{"formula": "CrInO₂(112̄0) surface", "sg": "R3̄m, No. 166", "case": "film thickness 6.0 Å", "xc": "DFT (r2SCAN)", "surface energy [J/m²]": 1.64}
{"formula": "Al₄Cu₃Co(110) surface", "sg": "P4/mmm, No. 123", "case": "film thickness 6.2 Å", "xc": "WC", "remark": "doubtful: it includes the strain energy of another functional's geometry", "surface energy [J/m²]": 1.56}